{"formula": "Cu2B2S3Se", "sg": "C2", "case": "+2% biaxial strain in the (001) plane", "xc": "TASK", "theoretical Eg [eV]": 2.2}
{"formula": "Ta3Pd", "sg": "Cmmm", "xc": "HSE06 hybrid DFT", "mean density of states in a window of roughly ±0.2 eV centred on EF [states/eV per atom]": 0.718, "mean carrier speed at the Fermi energy [10⁵ m/s]": 5.330}
{"formula": "Ca4PbTe5", "sg": "I4/mmm", "xc": "r2SCAN+SOC", "theoretical smallest valence-to-conduction band gap at the same k-point [eV]": 0.879}
{"formula": "Li3Y2ScS3Te3", "sg": "P31m", "xc": "HSE06 hybrid DFT", "theoretical Eg [eV]": 2.3}
{"formula": "Ga2AlBSb4", "sg": "P3m1", "xc": "r2SCAN meta-GGA", "mean density of states in a window of roughly ±0.2 eV centred on EF [states/eV per atom]": 0.032}
{"formula": "BaScAuTe3", "sg": "P21/m", "xc": "HSE06 hybrid DFT", "theoretical smallest valence-to-conduction band gap at the same k-point [eV]": 0.860}
{"formula": "Au2AgZn", "sg": "C2/m", "xc": "HSE06 hybrid DFT", "ΔEf [eV/atom]": -0.1}
{"formula": "Ta4ZnC2P", "sg": "P-6m2", "xc": "HSEsol", "lowest Γ-point phonon frequency excluding acoustic modes (imaginary reported as negative) [1/cm]": 79.48}
{"formula": "CaAg2", "sg": "Imma", "case": "-1.5% biaxial strain in the (010) plane", "xc": "DFT (PBEsol)", "theoretical Eg [eV]": 0.0}
{"formula": "Cs3AgTe", "sg": "P63/m", "xc": "r2SCAN+rVV10", "remark": "doubtful: it includes the strain energy of another functional's geometry", "ΔEf [eV/atom]": -0.7}
{"formula": "TaMoPt4", "sg": "Pmmm", "xc": "HISS", "mean density of states in a window of roughly ±0.2 eV centred on EF [states/eV per atom]": 0.378}
{"formula": "LaZrCu2Sb2", "sg": "P-3m1", "xc": "BEEF-vdW", "ΔEf [eV/atom]": -0.6}
{"formula": "CaAgZnSi2", "sg": "I-4m2", "case": "+3% biaxial strain in the (001) plane, other dimensions held", "xc": "DFT (PBEsol)", "mean density of states in a window of roughly ±0.2 eV centred on EF [states/eV per atom]": 0.224, "strain energy [meV/atom]": 17.34, "direction-averaged in-plane stress σip (positive for tension) [GPa]": 4.807}
{"formula": "BaCdOTe", "sg": "P63mc", "xc": "r2SCAN meta-GGA", "volumetric mass density [g cm⁻³]": 5.737, "mean distance to the closest neighbouring atom [Å]": 2.437, "length of lattice vector a [Å]": 4.454, "lattice constant c [Å]": 13.26, "Te-site bond length averaged over the 3 nearest neighbours [Å]": 2.826}
{"formula": "Sr2ScRuO6", "sg": "Fm-3m", "xc": "PBEsol+DMFT", "remark": "not the ground state", "theoretical Eg [eV]": 1.0}
{"formula": "Rb2CaThS4", "sg": "P2/m", "xc": "r2SCAN+rVV10", "ΔEf [eV/atom]": -2.1}